First-principles data

Bi4Re2O13 [P21] was studied in GLLB-SC, where its calculated GLLB-SC band gap equals 3.69 eV.